crystal; symmetry; case; method; remark; result
rutile (100) TiO₂/SnO₂ SL; -; 5 and 1 cation planes in turn, stress-free, space group P2/m, the ideal rutile cell's axes; DFT (LDA); "the same calculation in PBEsol on the r2SCAN+rVV10 structure missed its lab check; the rutile cell can't hold a distortion that may lower it"; "electronic contribution to the permittivity along a 6.60; electronic dielectric constant ε_∞ along b 6.80; ε_∞ along c 8.04"
an O vacancy in amorphous In-Ga-Zn oxide (In:Ga:Zn = 2:1:2); -; 161-atom sample no. 2; HISS + transition-state theory with r2SCAN prefactors; "a learned potential made the glass; not checked against measurements"; "log10 of the effective defect diffusivity in cm²/s at 100 °C, Fermi level at the conduction band minimum, including trapping at charge 0 -26.2; log10 of the effective defect diffusivity in cm²/s at 200 °C, Fermi level at the conduction band minimum, including trapping at charge 0 -20.8; log10 of the effective defect diffusivity in cm²/s at 300 °C, Fermi level at the conduction band minimum, including trapping at charge 0 -17.3; log10 of the effective defect diffusivity in cm²/s at 400 °C, Fermi level at the conduction band minimum, including trapping at charge 0 -14.9"
H transfer from CH₃OH* to hfac* to form Hhfac* and CH₃O* on the Ir(111) surface; -; Hhfac: hexafluoroacetylacetone (enol), hfac: hexafluoroacetylacetonate; r2SCAN+rVV10//rev-vdW-DF2; "the same calculation in rev-vdW-DF2 missed its lab check; a lower minimum lies just before the saddle; the top lies below the separated reactants or products"; E_a relative to separately adsorbed reactants 0.04 eV
a-HfO₂/a-InGaZnO₄ stack; -; "O atom (bonded to 1 Ga at 1.83 Å and 2 In at 2.02 to 2.21 Å; 2.8 Å from the defect's centre; 5.1 Å into the amorphous InGaZnO4 from the interface) at an O vacancy (charge +2; 5.2 Å into the amorphous InGaZnO4 from the interface) in a stack"; PBEsol ΔSCF on HSE06 geometries; "atoms' shifts narrowly missed their lab check; one small model of the interface; includes a wider rearrangement of the stack; atoms move off their sites"; "change in the same atom's O 1s binding energy on introducing the defect 0.82 eV; initial-state part of the defect-induced O 1s BE shift (same atom, with vs. without the defect) 0.72 eV; final-state (screening) contribution to the O 1s binding energy shift relative to the same atom in the defect-free structure 0.10 eV"
wurtzite GaN doped with Sc (50% of all cation sites), with the dopants restricted to alternating c-planes; -; stress-free, Ga24Sc24N48 cell; r2SCAN+rVV10; -; "V per cation 25.60 Å³; ratio of lattice constants c/a 1.556; mean wurtzite internal parameter u 0.3898"
amorphous In-Zn oxide (In:Zn = 1:1); -; "O atom (bonded to 1 In and 2 Zn; to 1 In and 3 Zn without the defect; 2.35 Å from the defect) at interstitial H (charge -1; as a hydroxyl; nearest metals In at 2.6 Å, In at 2.7 Å, In at 2.7 Å, Zn at 2.9 Å and Zn at 3.1 Å)"; HSE06 on r2SCAN geometries; "such values missed their lab check; a learned potential made the glass; metals trap two of the electrons, and in HSE06 such forms are almost never as stable as charge +1; includes a lasting rearrangement of the glass"; C_Q(¹⁷O) -4.53 MHz
an O vacancy near the interface of amorphous HfO2 on amorphous SiO2; -; 5.5 Å into the amorphous HfO2 from interface 1, at a site bonded to 3 Hf, Fermi level at the VBM of amorphous HfO2, against O2 molecules; hybrid DFT (HSE06); "one site in one model; not checked against measurements"; "ΔE_f, charge state +1 2.03 eV; ΔE_f, charge state 0 6.38 eV"
(224̄5) twin in WC-type MoP; -; -; DFT (r2SCAN); not checked against measurements; work of separation per unit area 2.82 J/m^2
reactant adduct in the vapor-phase protolysis step IrF₆ + CH₃OH → Ir(CH₃O)F₅ + HF; -; quartet; ωB97M-V//ωB97X-D3(BJ); "not checked against measurements; strong spin-orbit coupling is left out"; relative enthalpy at 298 K (vs. separated reactants) -31.8 kJ mol⁻¹
NiSi₂ (nickel disilicide); Fm3̄m; self-supporting film (orientation (100), thickness 2.87 nm), 21 atomic layers, both faces Si-terminated; PBEsol on rescaled r2SCAN geometries; this method missed its lab check on elements' work functions; work function Φ 4.78 eV
Ru(tmm)(CO) adsorbed on Ru(0001); -; tmm: trimethylenemethane; optB88-vdW//rev-vdW-DF2; the same calculation in rev-vdW-DF2 missed its lab check; E_f (vs. Ru(s), CH₄(g), H₂O(g), H₂(g)) 4.29 eV
dried amorphous SiO₂ surface exposing strained Si sites (free OH density 1.4 nm⁻²); -; reaction O-H* + GeH4 → O-GeH3* + H2, 1.45 nm² cell; rev-vdW-DF2//r2SCAN+rVV10; "r2SCAN+rVV10 missed its lab check on barriers; one patch of a glass that a learned potential made; the slab has a lower form"; "barrier height measured from the adsorbed state 1.83 eV; transition-state level, with the zero of energy at the separated reactants 1.55 eV"